Simulation summary

At the GGA-PBEsol level, the neutral point defect Al_Zn (site 1 of 3) in tetragonal Sr2Zn4AlGe3 [P-4m2] (supercell size: 30 atoms) shows a D(E) averaged from about 0.4 eV below to about 0.4 eV above EF of 0.228 states/eV per atom.
According to GGA-PBEsol, Pd substituting for Rh in BaRhB [P4/nmm] (1 in 8) has a D(E) averaged from about 0.4 eV below to about 0.4 eV above EF of 0.634 states/eV per atom.
According to HSE, the point defect Pb_Sn in hexagonal Ti2SnN [P6_3/mmc] (on 1 of 8 sublattice sites) has a D(E) averaged from about 0.4 eV below to about 0.4 eV above EF of 0.472 states/eV per atom.
According to r²SCAN, Ru substituting for W in WAl5 [P6322] (1 in 6) has a D(E) averaged from about 0.4 eV below to about 0.4 eV above EF of 0.212 states/eV per atom.
At the HSE level, the point defect Cl_Se (site 1 of 2) in trigonal Nb2MoSe2Te4 [P3m1] (on 1 of 8 sublattice sites) (remark: doubtful: the cells may differ in a second way, such as a distortion that only some of them made, so their differences needn't come from the stated change) shows a D(E) averaged from about 0.4 eV below to about 0.4 eV above EF of 0.511 states/eV per atom.
At the GGA-PBEsol level, monoclinic Ag4Au5Cu [P2/m] shows a D(E) averaged from about 0.4 eV below to about 0.4 eV above EF of 0.265 states/eV per atom and a Γ-point frequency of the computational cell's topmost phonon branch of 176.5 cm^-1.
At the r²SCAN level, a neutral H interstitial in Mo12Ir2PtAl [Pmm2] (32-atom cell) shows a D(E) averaged from about 0.4 eV below to about 0.4 eV above EF of 0.802 states/eV per atom.
According to GGA-PBEsol, tetragonal NiMn2Te4 [I4_1/amd] has a D(E) averaged from about 0.4 eV below to about 0.4 eV above EF of 0.647 states/eV per atom, a near-EF spin polarization of -22.05 % and a largest local spin magnetic moment μ_spin of 2.738 Bohr magnetons.